Calculated properties

Formula  Space group  Case  Method  Remark  Result
a-InGaZnO (In:Ga:Zn = 1:2:1)  -  O atom (bonded to 2 In, 1 Ga and 1 Zn; 3.54 Å from the defect) at interstitial H (charge -1; as H on metal; nearest metals Ga at 1.6 Å, Ga at 2.7 Å, Zn at 2.7 Å, Zn at 3.0 Å and Zn at 3.3 Å)  HSE06 on r2SCAN geometries  such values missed their lab check; a learned potential made the glass; usually not the lowest form at this charge  quadrupole coupling C_Q of ¹⁷O 4.62 MHz
wurtzite AlN  -  antimony incorporated on the nitrogen sublattice, net spin 0 μB at charge +4 and 1 μB at charge +3, in a metastable form at charge +3  HSE06  one charge is never the lowest (negative U); the spin is unsure; a lower electronic state was found; an unsure charge correction; such energies were too low in their lab check  vertical emission energy if radiative (electron capture at charge +4) 3.52 eV; vertical photoionization energy (hole release from charge +4) 2.08 eV
BCl3 adsorbed on hydroxylated α-Al2O3(0001), with 5.1 terminal OH and 5.1 bridging OH per nm²  -  coverage 0.73 per nm², intact  r2SCAN+rVV10  at best metastable, as a reacted form is lower in r2SCAN+rVV10  deformation energy of the surface 0.47 eV; deformation energy of the adsorbate 1.30 eV; interaction energy of the deformed adsorbate and surface -3.15 eV; nonlocal dispersion term of the adsorption energy -0.35 eV; zero-point energy change on adsorption 0.03 eV; highest harmonic wavenumber of the adsorbate 867 cm-1
zinc-blende GaP  F-43m  P on Ga's site, charge +1, spin 1/2, about C3v symmetry, nucleus: P with 1 P at 2.25 Å and 3 Ga at 2.39 to 2.43 Å, 3.92 Å from the atom with the most spin, mean of 3 alike  HSE06  the isotropic part lacks core polarization  principal ³¹P hyperfine value (smallest in size) 29.1 MHz; principal ³¹P hyperfine value (middle in size) 32.0 MHz; principal ³¹P hyperfine value (largest in size) 80.4 MHz
germanium (100)-(2×1) surface whose dimers each carry one OH and one H, with OH always on the same side of the row  -  etch step (*Ge)2(*GeH)Ge(OH) + HF(g) → (*Ge)(*GeH)GeF(OH) + *GeH (HF breaking the Ge-Ge back bond), at the Ge that starts bonded to O at 1.80, Ge at 2.44, Ge at 2.45 and Ge at 2.52 Å, whose 2.44 Å bond breaks, 1.28 nm² cell  transition-state theory on rev-vdW-DF2//r2SCAN+rVV10  r2SCAN+rVV10 missed its lab check on barriers  log10 of the rate of crossing the barrier in s⁻¹ (from the gas at 1 Torr, per free site, 250 °C) -6.5; log10 of the rate of crossing the barrier in s⁻¹ (from the gas at 1 Torr, per free site, 600 °C) -2.9; log10 of the rate constant of crossing the barrier in s⁻¹ (from the adsorbed state, 25 °C) -15.2; log10 of the rate constant of crossing the barrier in s⁻¹ (from the adsorbed state, 250 °C) -3.2; log10 of the rate constant of crossing the barrier in s⁻¹ (from the adsorbed state, 600 °C) 3.2
OH-terminated amorphous HfO2 (6.7 OH nm⁻²)  -  Cl atom (bonded to Al, and to Hf of the surface) of intact adsorbed AlMeCl2, coverage 0.84 per nm²  PBEsol ΔSCF on r2SCAN+rVV10 geometries  its lab check passed, but had no case like this; one small patch, and a learned potential made the glass; partly dissociated, with a bond stretched by over 18%  core-level Cl 2p3/2 binding energy (from the vacuum level of the adsorbate-free surface, calibrated to one measured line) 202.54 eV
Zn-Te bond oxidation in an aqueous medium with Br2 as the oxidizing agent (ZnTe represented by a Zn(OH)(H2O)2-TeH cluster)  -  3 further explicit waters, etchant at 1 mol/L, multistep oxidation  LC-ωPBE-D3(BJ)/SMD//B3LYP-D4  this method missed its lab check; the change with temperature is unreliable; the metal has fewer neighbors than in many solids, so may react far more easily than its film; the metal may hold too few waters; ωB97M-V's barriers on metals are below measured ones  log10 of the Eyring rate per bond in s⁻¹ (80 °C, 1 mol/L of etchant) 9.0
the reaction Si3H8* → SiH3SiH2SiH2* + H* on Si-terminated CoSi2(111) precovered with 0.7 iPr-dad per nm²  -  1.49 nm² cell, iPr-dad: 1,4-diisopropyl-1,4-diazabutadiene  RPBE//rev-vdW-DF2  the clean surface's cell may differ in width; the clean surface's value is doubtful  energy of the transition state less that on the clean surface, both relative to the gas 0.28 eV
α-AlF3(11-20)  -  top Al atom (originally bonded to 5 F) carrying 3 Br (the surface has 3 F fewer), 1.39 nm² cell  r2SCAN+rVV10  a state may be metastable  Bader charge of the Al atom 2.54 e; total Bader charge of the ligands -2.28 e; outward displacement of the Al atom 0.03 Å; length of the Al atom's shortest bond to the surface 1.79 Å; number of the Al atom's remaining bonds to the surface 3
amorphous gallium tin zinc oxide with Ga:Sn:Zn = 1:2:4  -  -  r²SCAN  a learned potential made the glass; this method missed its lab check  density 5.86 g/cm³
single Mo adatom at an A step (with a square microfacet) of Al(111)  -  -  transition-state theory on RPBE with r2SCAN+rVV10's prefactor  the same calculation in r2SCAN+rVV10 missed its lab check on barriers; the adatom is metastable, as it's lower once it enters or rearranges the surface  rate per path of descending the step by a hop (25 °C) 0.00013 s⁻¹; rate per path of descending the step by a hop (100 °C) 0.29 s⁻¹; rate per path of descending the step by a hop (250 °C) 1900 s⁻¹; rate per path of descending the step by a hop (400 °C) 250000 s⁻¹
orthorhombic Hf0.5Zr0.5O2 between W(001) electrodes with 6.0 more O per nm²  -  W atom (bonded to 1 O at 2.29 Å and 11 W at 2.72 to 3.32 Å; 2.9 Å from the defect's centre; 1.4 Å into the electrode from the electrode's outer plane that the polarization points towards) at a W vacancy (in the electrode's outer plane that the polarization points towards) in a stack  r²SCAN  one small model of the interface; the stack has a lower, rebuilt form; includes a wider rearrangement of the stack; atoms move off their sites  Bader charge of W (ground state) 0.30 e
rhombohedral perovskite AlLaO3  -  aluminum vacancy defect, net spin 1 μB at charge 0 and 0 μB at charge -1  HSE06  the same atoms are lower as another defect; one charge is never the lowest (negative U); such energies were too low in their lab check  vertical emission energy if radiative (electron capture at charge 0) 2.71 eV; vertical photoionization energy (hole release from charge 0) 2.75 eV
strontium-doped TiO2 anatase (1 Sr in place of titanium and 1 vacant oxygen site in 12 formula units)  -  lowest arrangement found, stress-free, space group P1, the ideal anatase cell's axes a ≤ b  LDA  the same calculation in r2SCAN+rVV10 missed its lab check; the anatase cell is partly reconstructed  soft-mode frequency along c 285 cm-1; soft-mode share of the ionic permittivity along a 0.12
tetragonal TaP (tantalum phosphide)  #109  freestanding 0.57-nm-thick (001)-oriented thin film, 4 atomic layers, unlike faces with the top one Ta-terminated, with 9 O atoms/nm² adsorbed in an ordered layer on the top face  RPBE on rescaled r2SCAN geometries  not checked against measurements  adsorption energy per O atom (against ½ O2, negative if bound, without zero-point energy) -4.33 eV
[TeF5(OH)]²⁻(aq)  -  distorted octahedral, singlet  B3LYP-D4/C-PCM with no outer waters  -  highest harmonic wavenumber 3730 cm-1
gaseous Sn(Me-amd)2  -  name: bis(N,N'-dimethylacetamidinato)tin  G0W0@ωB97X-D3(BJ)//ωB97X-D3(BJ)  not checked against measurements  binding energy of occupied level 2 (counted from the highest, with levels of like energy grouped) 7.6 eV; binding energy of occupied level 3 (counted from the highest, with levels of like energy grouped) 9.8 eV; binding energy of occupied level 4 (counted from the highest, with levels of like energy grouped) 10.7 eV; binding energy of occupied level 5 (counted from the highest, with levels of like energy grouped) 11.4 eV; binding energy of occupied level 6 (counted from the highest, with levels of like energy grouped) 12.8 eV; binding energy of occupied level 7 (counted from the highest, with levels of like energy grouped) 13.3 eV
gas-phase dissociative electron attachment e⁻ + GeCl3(hfac) → GeCl3⁻ + hfac  -  hfac: hexafluoroacetylacetonato  r2SCAN-D4//ωB97X-D3(BJ)  not checked against measurements  thermochemical threshold energy at 0 K -0.99 eV
amorphous In-Ga-Zn oxide (In:Ga:Zn = 3:2:1)  -  O atom (bonded to 3 In; 3.67 Å from the defect) at an O vacancy (charge +2; the missing O was bonded to 4 In; nearest metals In at 2.4 Å, In at 2.4 Å, In at 2.6 Å, In at 2.7 Å and Ga at 3.3 Å)  HSE06 on r2SCAN geometries  such values missed their lab check; a learned potential made the glass; includes a lasting rearrangement of the glass  quadrupole coupling C_Q of ¹⁷O 5.60 MHz
PtCoO2  R-3m  cleavage on the (0001) plane, delafossite structure, cut between atomic planes 2.00 Å apart, with O outermost on one side and Pt on the other  r²SCAN  r2SCAN probably overstates the clean faces' magnetism  largest atomic magnetic moment (at a rigid opening of 0.8 Å) 0.28 μB; largest atomic magnetic moment (at a rigid opening of 1.05 Å) 0.37 μB; largest atomic magnetic moment (at a rigid opening of 1.4 Å) 0.56 μB; largest atomic magnetic moment (at a rigid opening of 1.9 Å) 0.69 μB; largest atomic magnetic moment (at a rigid opening of 2.6 Å) 0.72 μB; largest atomic magnetic moment (at a rigid opening of 3.6 Å) 0.74 μB
amorphous In-Zn mixed oxide with a molar In-to-Zn ratio of 5:1  -  O atom (bonded to 3 In and 1 Zn at 1.98 to 2.35 Å), defect-free, quenched sample 5  r²SCAN  such values missed their lab check; a learned potential made the glass  quadrupole coupling C_Q of ¹⁷O -2.83 MHz; field-gradient asymmetry η 0.40
orthorhombic TiSi2 (titanium silicide)  #70  freestanding 0.87-nm-thick (111)-oriented thin film, with a the shortest axis and c the longest, 14 atomic layers, both faces Si-terminated and cut 0.28 Å above the next Si layer, with 4.4 Cl atoms/nm² adsorbed in an ordered layer on the top face, 300 K, current along [1-10]  PBEsol on rescaled r2SCAN geometries  not checked against measurements; for the clean film: partly reconstructed from the ideal cut  ratio to the clean film's ballistic conductance (along the same crystal direction) 0.869
Pb adatom on Cu(111)  -  -  transition-state theory on RPBE with r2SCAN+rVV10's prefactor  the same calculation in r2SCAN+rVV10 missed its lab check on barriers; only a scale, as the barrier is under 3 kT  rate per path of hopping in the easiest direction (25 °C) 1.8e+11 s⁻¹; rate per path of hopping in the easiest direction (100 °C) 2.4e+11 s⁻¹; rate per path of hopping in the easiest direction (250 °C) 3.3e+11 s⁻¹; rate per path of hopping in the easiest direction (400 °C) 4e+11 s⁻¹
lone H atom on a substrate-free monolayer of hexagonal BN with one vacant B site  -  at the transition state for passing through  HSE06-D3(BJ) on r2SCAN+rVV10 geometries  the top is no saddle, but the path's highest minimum  size of the largest atomic moment that opposes the main one (in its PAW sphere) 0.61 μB; size of the largest atomic moment (in its PAW sphere) 0.61 μB; calculated gap between the filled and empty levels at Γ (in a periodic sheet of 71 atoms) 2.44 eV
amorphous In-Ga-Zn oxide (In:Ga:Zn = 1:3:2)  -  O atom (bonded to 1 In, 2 Ga and 1 Zn; to 2 In and 1 Zn without the defect; 2.91 Å from the defect) at interstitial H (charge -1; as a hydroxyl; nearest metals Ga at 2.4 Å, Zn at 2.5 Å, In at 2.6 Å, Zn at 2.8 Å and Zn at 2.8 Å)  r²SCAN  not checked against measurements; a learned potential made the glass; metals trap two of the electrons, and in HSE06 such forms are almost never as stable as charge +1; without the cell's charged background, about 0.2 eV higher per unit of positive charge; with the core hole its sign may differ  initial-state O 1s binding-energy shift (relative to its element's mean in the defect-free film) -0.71 eV; initial-state O 1s binding-energy shift (relative to the same atom without the defect) -0.48 eV
a-InGaZnO (In:Ga:Zn = 1:4:1)  -  Ga atom (bonded to 5 O; 3.52 Å from the defect) at interstitial H (charge +1; as a hydroxyl; nearest metals Ga at 2.2 Å, Zn at 2.4 Å, Ga at 2.7 Å, In at 2.8 Å and In at 2.9 Å)  LAK on r2SCAN geometries  such values missed their lab check; a learned potential made the glass  quadrupole coupling C_Q of ⁷¹Ga -11.5 MHz
amorphous Ga-Zn mixed oxide with a molar Ga-to-Zn ratio of 1:5  -  Zn atom (bonded to 4 O; 3.99 Å from the defect) at an O vacancy (charge +2; the missing O was bonded to 1 Ga and 2 Zn; nearest metals Zn at 1.8 Å, Zn at 1.8 Å, Ga at 2.9 Å, Zn at 3.1 Å and Zn at 3.5 Å)  HSE06 on r2SCAN geometries  such values missed their lab check; a learned potential made the glass  quadrupole coupling C_Q of ⁶⁷Zn -27.5 MHz
the gas-phase protolysis TiBr4 + CH3SH → Ti(CH3S)Br3 + HBr  -  -  ωB97X-D3(BJ)  -  Ti-Br distance (reacting bond in the first reactant) 2.30 Å; Ti-Br Mayer bond order (reacting bond in the first reactant) 1.24; Hirshfeld charge on the Ti in the first reactant 0.30 e; H-S distance (reacting bond in the second reactant) 1.34 Å; H-S Mayer bond order (reacting bond in the second reactant) 0.98
4H-SiC  -  complex of magnesium incorporated on the silicon sublattice and magnesium incorporated on the silicon sublattice, 4H polytype, charge 0, spin 2, on the hexagonal site of Si and the quasi-cubic site of Si, about C1 symmetry  HSE06  a state with opposed spins is lower; the ground state is unsure  net spin on all the C atoms 3.67 electrons; net spin on all the Mg atoms 0.21 electrons; net spin on all the Si atoms 0.11 electrons
elementary step Al(C2H5)2* + * → Al(C2H5)* + C2H5* on Al-terminated NiAl(100)  -  -  rev-vdW-DF2  this method puts whole depositions too far uphill  reaction energy (each species adsorbed separately) -0.82 eV
alpha-quartz SiO2  #154  complex of zirconium incorporated on the silicon sublattice and zirconium incorporated on the silicon sublattice, charge -1, spin 1/2, about C1 symmetry, nucleus: Zr with 4 O at 1.97 to 1.99 Å, part of the defect and with the most spin  PBEsol on HSE06 geometries  hardly checked against measurements for such a metal; a lower, rearranged state exists; the orbital term is left out, and may be large; the isotropic part lacks core polarization  axial ⁹¹Zr hyperfine coupling b (A∥ = a + 2b) -13.9 MHz
Ta(110) with 0.8 Cl per nm² on its terrace  -  etch step *Ta + *Cl → TaCl(g) (the Ta is an adatom, and takes Cl from the terrace), 1.23 nm² cell  r2SCAN+rVV10  not checked against measurements  reaction energy (to the adsorbed products, before desorption) 0.61 eV; reaction energy (to the adsorbed product in its lowest form found) 0.48 eV